Calculated properties

Q: What does DFT-PBEsol give for monoclinic ZrTi4N6 (space group C2/m, #12)?
A: The mean surface energy of the equilibrium shape is 1.243 J/m², the share of the equilibrium shape on its main form of face is 62 %, the flatness of the equilibrium shape is 1.18, the elongation of the equilibrium shape is 1.02, the sphericity of the equilibrium shape is 0.81 and the formation energy of a 5 nm particle is -1.561 eV per atom.

Q: What does DFT-HSE06 give for NiSi8As8S7 (space group P1)?
A: The calculated least direct gap is 1.06 eV.

Q: What does r2SCAN, against HSE06's band edges give for C incorporated on the O sublattice in zincite (zinc oxide)?
A: The defect's donor level, below the conduction-band bottom is 1.18 eV, the defect's acceptor level, above the valence-band top is 2.21 eV and the defect's deepest level, from the nearer band edge is 1.18 eV.

Task: estimate the r2SCAN+rVV10 result for rhombohedral Sm2SnI2 (space group R-3m, #166).
Answer: bulk modulus 24 GPa

Task: estimate the r2SCANh result for Cu16Al16TeSe16S15 (space group C2).
Answer: calculated band gap 2.53 eV

Task: estimate the DFT-HSE06 result for Mg2Si2As3P (space group C2) (element: H).
Answer: mean binding energy of H in the voids -0.40 eV, swelling on filling with H 2.9 % and calculated band gap once filled with H 2.40 eV

Task: estimate the DFT-r2SCAN result for tetragonal ZrZnAl2 (space group P4/mmm, #123).
Answer: formation energy -0.52 eV/atom

Task: estimate the DFT-r2SCAN result for orthorhombic Y3AgS (space group Pnma, #62).
Answer: volume 25.6 Å³/atom

Task: estimate the DFT-r2SCAN result for MnSc7V8O32 (space group P1).
Answer: volume 10.4 Å³/atom

Task: estimate the DFT-r2SCAN result for monoclinic Sb(BF4)F4 (space group P2_1/c, #14).
Answer: bulk modulus 7 GPa

Task: estimate the DFT-r2SCAN result for monoclinic Sc5ZrN4 (space group C2/m, #12).
Answer: surface energy of the lowest termination of the easiest face 1.22 J/m² and work function of the lowest termination of the easiest face 2.63 eV

Task: estimate the DFT-r2SCAN result for a tetragonal Nb2CuSi2(310) slab (space group P4/mbm, #127).
Answer: work function 4.31 eV

Q: What does DFT-r2SCAN give for rhombohedral YBi15Zr16O56 (space group R-3m, #166)?
A: The volume is 14.2 Å³/atom.

Q: What does r2SCAN+rVV10 give for triclinic C18F16 (space group P-1, #2)?
A: The formation energy is -0.86 eV/atom.

Task: estimate the DFT-r2SCAN result for hexagonal CaIn2 (space group P6_3/mmc, #194).
Answer: shear modulus 34 GPa and Young's modulus 81 GPa

Task: estimate the DFT-r2SCAN result for tetragonal Ti2CN (space group P4/mmm, #123).
Answer: volume 9.8 Å³/atom

Q: What does DFT-HSE06 give for zinc-blende beryllium polonide?
A: The calculated band gap is 2.21 eV.

Task: estimate the r2SCAN+rVV10 result for Mg4Pd5Sb4 (space group R3m).
Answer: elongation of the equilibrium shape 1, flatness of the equilibrium shape 1.08, share of the equilibrium shape on its main form of face 19 %, mean surface energy of the equilibrium shape 1.078 J/m², formation energy of a 5 nm particle -0.469 eV per atom and sphericity of the equilibrium shape 0.95

Task: estimate the r2SCAN+U result for rhombohedral Sr3Ga2O6 (space group R3c, #161).
Answer: volume 16.1 Å³/atom

Task: estimate the r2SCAN+U result for a monoclinic ZnNiSi2O6(110) slab (space group C2/c, #15).
Answer: surface energy 1.05 J/m2

Q: What does DFT-r2SCAN give for tetragonal La2MgCo2 (space group P4/mbm, #127)?
A: The net magnetic moment is 0.00 μB/atom.

Task: estimate the r2SCAN+rVV10 result for a neutral Te vacancy in Cs2Pb2Te3 (space group C2/c) (Te-rich).
Answer: formation energy 2.26 eV

Task: estimate the DFT-r2SCAN result for a rhombohedral CuAu31S16(0001) slab (space group R-3m, #166).
Answer: surface energy 0.56 J/m2

Q: What does DFT-HSE06 give for ZrGeTe3 (space group R-3)?
A: The calculated band gap is 0.00 eV.

Task: estimate the DFT-HSE06 result for monoclinic NaBa17Cr12S36 (space group C2, #5) (remark: the magnetic order is undecided).
Answer: largest atomic moment 2.88 μB, magnetisation 0.01 T and lead of parallel spins over the best other order -10 meV per magnetic atom

Q: What does r2SCAN+rVV10 give for a neutral Al-site vacancy in rhombohedral Al6Ge5 (space group R-3c, #167) (Al-rich)?
A: The formation energy is 1.59 eV.

Q: What does DFT-r2SCAN give for Mg8CdIr7F48 (space group R-3)?
A: The shear modulus is 24 GPa and the Young's modulus is 57 GPa.

Q: What does DFT-r2SCAN give for tetragonal CdZnSi2As4 (space group I-4, #82)?
A: The density is 4.89 g/cm³, the energy above competing phases is 11 meV/atom and the cohesive energy is 3.14 eV/atom.

Task: estimate the DFT-HSE06 result for monoclinic Mg3Al14O24 (space group Cm, #8).
Answer: calculated least direct gap 6.59 eV

Q: What does the study of a defect (r2SCAN+rVV10, against HSE06's band edges) give for interstitial H in AgZnInSe3 (space group Cm)?
A: The defect's formation energy in mid-gap, under the growth that favours it is 1.30 eV.

Q: What does DFT-HSE06 give for NaY4Cu3W8O32 (space group C2)?
A: The formation energy is -2.36 eV/atom.

Task: estimate the the study of adsorption in HSE06 (starting from r2SCAN's structures) result for a monoclinic AgMg2InS4(010) slab (space group Cm, #8).
Answer: adsorption energy of CO by HSE06 -0.46 eV